DFT results

With r2SCAN meta-GGA, we obtain for Pb3Mg on amorphous SiO2 (remark: a learned potential made the glass) a metal gate effective work function of 3.724 eV, a vacuum work function of the separated metal slab of 3.777 eV and a rigid work of separation of 0.283 J/m2.
With r2SCAN+rVV10 with HSE06 band edges, we obtain for the Ti₂CCl₂/single-layer GeSe contact (remark: this method failed a lab check: a barrier's change between two contacts, against spectra) an electron injection barrier of 1.377 eV and a hole injection barrier of 0.493 eV.
Calculations on P63/m Ca5P3O12F(11-20) on Fd-3m Si(111) with r2SCAN+rVV10 with HSE06 band edges yield a valence band step from Si to Ca₅P₃O₁₂F of -3.54 eV and a conduction band step from Si to Ca₅P₃O₁₂F of 2.89 eV.
With r2SCAN+rVV10, we obtain for Fe(110) on Mg-terminated KMgF₃(001) (remark: this method failed a lab check: a work of adhesion's change between two substrates) an ideal work of separation of 0.60 J/m2, a work of adhesion (capped at twice the metal surface energy) of 0.60 J/m2 and an equilibrium contact angle of 142 deg.
With r2SCAN+rVV10, we obtain for Chevrel-phase Mo₃Te₄(01-12) on top of Mn5Si3-type Ti₅Si₃(10-10) an ideal work of separation of 2.20 J/m2, a shortest interatomic distance across the interface of 2.53 angstrom and a Φ(Mo₃Te₄) − Φ(Ti₅Si₃) of 1.66 eV.
Calculations on a monoclinic TiO(20-1) contact on cubic InAs(110) with r2SCAN+rVV10 with HSE06 band edges (remark: this method failed a lab check: a barrier's change between two metals on one substrate) yield an electron injection barrier of -0.14 eV and a hole injection barrier of 0.43 eV.
Calculations on I4/mmm Ba2ZrO4(001) on Fm-3m GeTe(100) with r2SCAN+rVV10 with HSE06 band edges yield a valence band step from GeTe to Ba₂ZrO₄ of -4.46 eV and a conduction band step from GeTe to Ba₂ZrO₄ of -0.13 eV.
Calculations on a Sc₂O₃/Si stack with r2SCAN with hybrid band edges, after melting in r2SCAN (remark: this method failed its lab check) yield a conduction band step from Si to Sc₂O₃ of 1.412 eV and a valence band step from Sc₂O₃ to Si of 3.248 eV.
Calculations on an orthorhombic Pd₃S(110) contact on rhombohedral TiNb₃O₆(10-11) with r2SCAN+rVV10 with HSE06 band edges (remark: this method failed a lab check: a barrier's change between two metals on one substrate) yield an electron injection barrier of 0.95 eV and a hole injection barrier of 0.40 eV.
With r2SCAN meta-GGA, we obtain for gallium substituted for germanium or silicon at the interface of Si₀.₇₅Ge₀.₂₅ grown on Si(110) (1.19×10¹⁴ per cm²) (remark: the alloy is an ordered stand-in) a total energy with the impurity replacing Si in the interior of Si minus that with it at the main interface site of 0.13 eV, an E(Si site, 5th atomic layer of Si) − E(main interface site) of 0.12 eV, a solute energy relative to the main interface site (Si site, third atomic layer on the Si side) of 0.11 eV, an energy with respect to the main interfacial site when replacing Si in the first atomic layer of silicon of 0.04 eV, an energy on the Si site in the first atomic layer of Si₀.₇₅Ge₀.₂₅ relative to the main interface site of 0.02 eV and a site energy when replacing germanium in the second atomic layer of Si₀.₇₅Ge₀.₂₅, with the main interface site taken as zero of 0.02 eV.
Calculations on P-3m1 CaZn2As2(0001) on P63/mmc SrCuAs(0001) with r2SCAN+rVV10 with HSE06 band edges yield a valence band step from SrCuAs to CaZn₂As₂ of -0.95 eV and a conduction band step from SrCuAs to CaZn₂As₂ of -0.27 eV.
With r2SCAN with HSE06 band edges, we obtain for the Al₂O₃–Nb₃Ir interface (remark: a learned potential made the glass; doubtful) a hole injection barrier of 4.343 eV.